r²SCANh gives Mo2MgO4 in No. 227 a calculated band gap of 2.49 eV.

r²SCAN gives an Al2Pt3Y(11-20) slab in No. 194 (slab: large) a F adsorption energy (r2SCAN) of -2.203 eV.

r²SCAN gives a SnAuCu(114) slab in No. 139 a work function Φ of 4.56 eV.

r²SCAN+rVV10 gives a HfCs2Se3(100) slab in No. 63 an IP of 3.70 eV.